Simulation summary

With r²SCAN, we obtain for La2Pt5Si (space group Imm2) a plasma energy of 4.05 eV, an RMS Fermi velocity of 7.42 ×10⁵ m/s, a product of electrical resistivity ρ and carrier mean free path λ of 23.0 ×10⁻¹⁶ Ω m², a minimum unscreened plasma frequency of 2.21 eV, a largest principal value of ωp of 4.78 eV and a ρλ along the most favorable axis of 16.7 ×10⁻¹⁶ Ω m².

Calculations on ScRh2Ga (space group Fm-3m) with r²SCAN yield a plasma energy of 3.02 eV, an RMS Fermi velocity of 6.53 ×10⁵ m/s and a product of electrical resistivity ρ and carrier mean free path λ of 36.7 ×10⁻¹⁶ Ω m².

With r²SCAN, we obtain for TaRhCu (space group Imm2) a plasma energy of 4.85 eV, an RMS Fermi velocity of 4.73 ×10⁵ m/s, a product of electrical resistivity ρ and carrier mean free path λ of 10.6 ×10⁻¹⁶ Ω m², a minimum unscreened plasma frequency of 3.36 eV, a largest principal value of ωp of 5.56 eV and a ρλ along the most favorable axis of 8.25 ×10⁻¹⁶ Ω m².

With r²SCAN, we obtain for La5YCo3 (space group C2/m) a plasma energy of 2.05 eV, an RMS Fermi velocity of 2.59 ×10⁵ m/s, a product of electrical resistivity ρ and carrier mean free path λ of 32.5 ×10⁻¹⁶ Ω m², a minimum unscreened plasma frequency of 1.80 eV, a largest principal value of ωp of 2.25 eV and a ρλ along the most favorable axis of 27.7 ×10⁻¹⁶ Ω m².

With r2SCAN+rVV10, we obtain for Pa2NiBi4 (space group P-4m2) a plasma energy of 2.50 eV, an RMS Fermi velocity of 2.44 ×10⁵ m/s, a product of electrical resistivity ρ and carrier mean free path λ of 27.6 ×10⁻¹⁶ Ω m², a minimum unscreened plasma frequency of 0.91 eV, a largest principal value of ωp of 2.99 eV and a ρλ along the most favorable axis of 19.9 ×10⁻¹⁶ Ω m².

With r²SCAN, we obtain for Ag4Au7Al (space group P-3m1) a plasma energy of 7.27 eV, an RMS Fermi velocity of 11.3 ×10⁵ m/s, a product of electrical resistivity ρ and carrier mean free path λ of 10.9 ×10⁻¹⁶ Ω m², a minimum unscreened plasma frequency of 6.34 eV, a largest principal value of ωp of 7.68 eV and a ρλ along the most favorable axis of 9.57 ×10⁻¹⁶ Ω m².

With r²SCAN, we obtain for Hf3Rh2IrGa3 (space group P-62m) a plasma energy of 2.15 eV, an RMS Fermi velocity of 2.84 ×10⁵ m/s, a product of electrical resistivity ρ and carrier mean free path λ of 33.3 ×10⁻¹⁶ Ω m², a minimum unscreened plasma frequency of 2.08 eV, a largest principal value of ωp of 2.29 eV and a ρλ along the most favorable axis of 29.1 ×10⁻¹⁶ Ω m².

With r²SCAN, we obtain for Co4InAs3 (space group Imm2) a plasma energy of 2.38 eV, an RMS Fermi velocity of 2.97 ×10⁵ m/s, a product of electrical resistivity ρ and carrier mean free path λ of 27.4 ×10⁻¹⁶ Ω m², a minimum unscreened plasma frequency of 1.67 eV, a largest principal value of ωp of 3.22 eV and a ρλ along the most favorable axis of 13.9 ×10⁻¹⁶ Ω m².

Calculations on MoCo2Zn (space group Fm-3m) with r²SCAN yield a plasma energy of 2.72 eV, an RMS Fermi velocity of 3.71 ×10⁵ m/s, a product of electrical resistivity ρ and carrier mean free path λ of 26.1 ×10⁻¹⁶ Ω m² and a transport spin polarization of 96 %.

Calculations on Tl6RuO6 (space group R-3) with r²SCAN yield a plasma energy of 1.32 eV, an RMS Fermi velocity of 2.68 ×10⁵ m/s, a product of electrical resistivity ρ and carrier mean free path λ of 77.7 ×10⁻¹⁶ Ω m², a minimum unscreened plasma frequency of 1.32 eV, a largest principal value of ωp of 1.34 eV and a ρλ along the most favorable axis of 77.7 ×10⁻¹⁶ Ω m².

With r²SCAN, we obtain for AgZn7Ga4 (space group P-3m1) a plasma energy of 8.33 eV, an RMS Fermi velocity of 12.2 ×10⁵ m/s, a product of electrical resistivity ρ and carrier mean free path λ of 9.20 ×10⁻¹⁶ Ω m², a minimum unscreened plasma frequency of 6.27 eV, a largest principal value of ωp of 9.19 eV and a ρλ along the most favorable axis of 7.70 ×10⁻¹⁶ Ω m².

Calculations on Mn4Ni15Ga (space group P4/mmm) with r²SCAN yield a plasma energy of 4.60 eV, an RMS Fermi velocity of 4.35 ×10⁵ m/s, a product of electrical resistivity ρ and carrier mean free path λ of 12.0 ×10⁻¹⁶ Ω m², a minimum unscreened plasma frequency of 4.21 eV, a largest principal value of ωp of 4.78 eV and a ρλ along the most favorable axis of 10.7 ×10⁻¹⁶ Ω m².